Simulation summary

[DFT (r2SCAN)] BaSc2F8 (C2): gap slope with pressure = 10.1 meV/GPa, calculated gap slope with log volume = -0.48 eV, calculated least direct gap slope with log volume = -0.46 eV, hydrostatic bulk modulus = 47.3 GPa